Compound, Space group, System, Theory, γ_avg [J/m²], Half the trace of the mean surface stress tensor (tensile positive) [N/m]
Bi2GaO5, C2/c, "(1 0 0) slab, outermost layer O, subsurface Bi", r2SCAN, 0.58, 0.7
LaNi4Rh, Cmmm, "(0 0 1) slab, outermost layer LaNi2, subsurface Ni2Rh and, on the other side, outermost layer Ni2Rh, subsurface LaNi2", r2SCAN, 2.02, 1.3
La4Sn2O, I4/mmm, "(1 0 1) slab, outermost layer LaO, subsurface La and, on the other side, outermost layer La, subsurface Sn", r2SCAN, 0.82, 0.7
CuSnIrS4, Imma, "(103) surface, ending in Cu over 2 S and, on the other side, ending in 2 S over Cu, SnIr2 and 2 S", r2SCAN, 0.73, 0.4